DFT results

Formula	Space group	Functional	Remark	Formation energy [eV/atom]
Ca2GaSbO6	I4/m	MACE-MPA-0 (machine-learned potential)	-	-2.36
TiSnPtSe6	P312	r2SCAN+rVV10	-	-0.66
Pb2Ga2O5	Ima2	GGA-PBEsol	-	-1.47
Na₂KAsS₄	I4̄2m	HSE06 hybrid DFT	-	-0.91
TiSi₃C₄	R3m	mBEEF	-	-0.26
titanium niobium tantalum carbide TiNb₂TaC₃	R3m	r2SCAN+SOC	doubtful: it includes the strain energy of another functional's geometry	-0.73
Nb₄SiC₂P	P6̄m2	GGA-PBEsol	-	-0.77
intermetallic Hf₈Ir₂AgAu	I4/mmm	optB88-vdW	doubtful: it includes the strain energy of another functional's geometry	-0.50
In4Ga2As3Sb3	P3m1	rev-vdW-DF2	-	-0.10
HfNbN2	P63/mmc	GGA-PBEsol	-	-1.52
lanthanum yttrium indium sulfide La₃YIn₄S₁₂	Pm	r2SCAN meta-GGA	-	-1.63
Sn₂Au₄Mg₂CaBa	C222	r2SCAN meta-GGA	-	-0.63
ZrCuAl2	P4/mmm	SCAN+rVV10	-	-0.47
Fe₂Cu₄SiGeS₈	Pm	BEEF-vdW	doubtful: it includes the strain energy of another functional's geometry	-0.42
niobium vanadium ruthenium carbide NbVRuC	P3̄m1	rMS-RPBEl	doubtful: it includes the strain energy of another functional's geometry	-0.34
zirconium rhodium phosphide ZrRhP	F4̄3m	BLYP	-	-1.07
Sr2AuAg	P4/mmm	r2SCAN meta-GGA	-	-0.51
magnesium tantalum niobium nitride Mg₃Ta₂NbN₆	C2/m	GGA-PBEsol	-	-1.20
Be3Zn2S5	R3m	r2SCAN+D3(BJ)-ATM	doubtful: it includes the strain energy of another functional's geometry	-1.13
TaZr₃CN₃	Amm2	DFT-LDA	doubtful: it includes the strain energy of another functional's geometry	-1.71
PdAg2I6	P-31m	WC	doubtful: it includes the strain energy of another functional's geometry	-0.30
intermetallic Sr₂PtNi₃	R3̄m	MACE-MPA-0 (machine-learned potential)	-	-0.27
Pb4SSe2Te	Cmmm	MS1	doubtful: it includes the strain energy of another functional's geometry	-0.45
Al₂Ga₂P₃As	R3m	PET-OMat-S (machine-learned potential)	-	-0.48